## Bi$_2$Fe$_2$Al$_2$O$_9$ in No. 55
r²SCAN+U results
size of the spin moment per iron atom with spin-orbit interaction included: 3.73 μB

## NaInPu$_2$Cl$_8$ in No. 10
r²SCAN+U results
size of the spin moment per plutonium atom with spin-orbit interaction included: 4.53 μB

## Rb$_2$Pt$_2$RhS$_4$ in No. 69
r²SCAN+rVV10 results
size of the spin moment per rhodium atom with spin-orbit interaction included: 0.55 μB

## UAu$_2$ in No. 191
r2SCAN results
size of the spin moment per uranium atom with spin-orbit interaction included: 2.21 μB

## Ag3OsBr6Cl2 in C2/m
r²SCAN+rVV10 results
size of the spin moment per osmium atom with spin-orbit interaction included: 1.24 μB

## CsPtF$_6$ in No. 166
r2SCAN results
size of the spin moment per platinum atom with spin-orbit interaction included: 0.21 μB
total spin magnetic moment with spin-orbit coupling: 0.53 μB per formula unit

## Np$_5$PS$_4$ in No. 87
r2SCAN results
size of the spin moment per neptunium atom with spin-orbit interaction included: 3.44 μB
total spin magnetic moment with spin-orbit coupling: 0.18 μB per formula unit

## Rb$_2$LiNp$_2$S$_6$ in No. 12
r²SCAN+rVV10 results
size of the spin moment per neptunium atom with spin-orbit interaction included: 2.45 μB

## Rb$_2$AcPuO$_6$ in No. 225
r2SCAN results
size of the spin moment per plutonium atom with spin-orbit interaction included: 1.10 μB

## Li$_5$IrO$_5$ in No. 12
r2SCAN results
size of the spin moment per iridium atom with spin-orbit interaction included: 0.77 μB

## Sc$_3$TiSb$_4$ in No. 65
r2SCAN results
size of the spin moment per titanium atom with spin-orbit interaction included: 0.66 μB

## Ce3CBi in Pm-3m
r2SCAN results
size of the spin moment per cerium atom with spin-orbit interaction included: 0.78 μB
total spin magnetic moment with spin-orbit coupling: 2.70 μB per formula unit